Ti<sub>3</sub>Se<sub>4</sub>STe (Cm) by vdW-DF-cx (remark: doubtful: it includes the strain energy of another functional's geometry) -> enthalpy of mixing ΔH<sub>mix</sub> from the P31m end members Ti<sub>3</sub>S<sub>5</sub>Te and Ti<sub>3</sub>Se<sub>5</sub>Te -1.003 meV per atom
Sc<sub>3</sub>InN<sub>2</sub> (P6<sub>3</sub>/mmc) by OFR2 (remark: doubtful: it includes the strain energy of another functional's geometry) -> ΔH<sub>f</sub> -1.64 eV per atom
CrCo<sub>5</sub> (Cm) by MACE-MPA-0 (machine-learned potential) (remark: without LO-TO splitting) -> highest optical phonon frequency at Γ 238 cm-1
Sn<sub>7</sub>Ge<sub>6</sub>Si<sub>3</sub> (Pm), In on the Sn site (site 1 of 7), 1 out of 14 by DFT (LDA) (remark: doubtful: it includes the strain energy of another functional's geometry) -> substitution energy 0.32 eV
rhombohedral BaBiO<sub>3</sub> (11-20) surface (R-3), 12.4 Å slab by DFT (PBEsol) -> VBM depth below vacuum 4.97 eV
WFePt<sub>2</sub> (I4/mmm) by hybrid DFT (HSE06) -> calculated band gap E<sub>g</sub> 0.00 eV
Ir<sub>2</sub>CuZn<sub>5</sub> (I4/mmm), neutral Cu-on-Zn antisite (next to 4 Ir and 8 Zn), 32-site supercell, all Δμ = 0 relative to the elemental phases by DFT (PBEsol) -> formation energy E<sub>f</sub> -0.04 eV
WMoAl<sub>10</sub> (P312), Zn on the Al site (site 1 of 5), 1 out of 30 by DFT (r2SCAN) -> substitution energy 0.58 eV
NbW2Mo (Immm), (010) surface, 6.7 Å film by DFT (r2SCAN) -> surface energy per unit area 3.29 J m-2
BaHfN<sub>2</sub> (P4/nmm), Ta on the Hf site, 1 out of 8 by DFT (PBEsol) -> substitution energy 1.21 eV
ZrTiAg, film, in (100) orientation,, approx. thickness 9 Å, Li instead of the outermost Ag by hybrid DFT (HSE06) -> calculated band gap E<sub>g</sub> 0.00 eV
Ag<sub>4</sub>Cu (P4/mmm), Mg on the Ag site (site 5 of 5), Mg doping level: 6.25% by DFT (r2SCAN) (remark: doubtful: differences from other cells or methods may come from unequal k-meshes, smearings or other settings) -> N(E) within ~0.4 eV of E<sub>F</sub> 0.264 states/eV per atom